revPBE0 gives Ag1 La1 Pb1 S2 Se1 [Cmcm, #63] a calculated E_gap of 2.95 eV. HSE06 gives Cd3 Se2 Sn1 Te2 [P4mm, #99] a calculated E_gap of 0.00 eV. LDA predicts that Sc3InGaN5 [Imm2] (-4.5% biaxial strain in the (001) plane, other dimensions held) has a calculated E_gap of 0.57 eV. HSEsol predicts that Ag1 Ni1 Ti4 [P4/mmm, #123] (+2% biaxial strain in (110), no Poisson relaxation) has a calculated E_gap of 0.00 eV. r2SCAN+SOC predicts that Ag8 Bi1 In3 [R3m, #160] has a calculated E_gap of 0.00 eV. r2SCAN+rVV10 gives In4 Ni1 Pd5 [C2/m, #12] a calculated E_gap of 0.00 eV. WC predicts that MnGa2Al6 [P-62m] has a calculated E_gap of 0.00 eV. r2SCAN+D3(BJ) predicts that C16H11BrO [P1, #1] has a calculated E_gap of 2.37 eV. HSE06 gives CsMgF3 [Pm-3m] (started as I4/mcm) a calculated E_gap of 9.01 eV. vdW-DF2 predicts that Rh1 Te1 Zn1 [F-43m, #216] (under biaxial strain of -1.2% in the (110) plane) has a calculated E_gap of 0.00 eV. HSE06+D3(BJ) predicts that C6H2F4 [P21/c] has a calculated E_gap of 5.03 eV. HSE06 gives Au1 K3 O2 Rb2 Te1 [P-4m2, #115] a calculated E_gap of 2.41 eV. ωB97X gives Al1 In1 Te3 [R3m, #160] a calculated E_gap of 5.37 eV. HSE06 predicts that cupric oxide [Cmce, #64] has a calculated E_gap of 0.00 eV. GW (G0W0 from r2SCAN) predicts that O6 Pb1 Sn2 Zr1 [P4mm, #99] has a calculated E_gap of 2.72 eV. HSE06 predicts that Bi1 In1 Sb2 Te6 [C2, #5] (C2-type order, 54% pairs of dissimilar atoms) has a calculated E_gap of 0.00 eV. DD-PBE0 predicts that CdBH5 [C2/c] (-1.5% biaxial strain in the (001) plane, other dimensions held) has a calculated E_gap of 4.25 eV. LDA gives Ga2 Ru1 [P4/mmm, #123] a calculated E_gap of 0.00 eV. In experiments on Ga2 Ru1 (Fddd), the optical gap is 0.85 eV (300 K, direct). HSE06 predicts that Cd2 O8 S1 Te1 [P-4m2, #115] (using the Mg2TeSO8 cell parameters) has a calculated E_gap of 5.14 eV. HSEsol gives pyrite-type platinum diarsenide a calculated E_gap of 0.58 eV. When it is measured, the band gap is 0.8 eV (polycrystal, thermal gap, approximate, sintered sample, from 700-1000 K data, resistivity vs temperature). HSE06 predicts that As3 Ge2 P1 Zn2 [Fmm2, #42] has a calculated E_gap of 0.28 eV. HSE06 gives Fe2 Ta3 Zr2 [C2/m, #12] (under biaxial strain of +2.4% in the (001) plane) a calculated E_gap of 0.00 eV. HSE06 predicts that In1 Se2 [P-3m1, #164] has a calculated E_gap of 0.00 eV. r2SCAN0 gives Bi5 S4 Sb1 Te5 [P3m1, #156] (remark: doubtful: the k-points may have missed a band edge, or a crossing of bands) a calculated E_gap of 1.37 eV.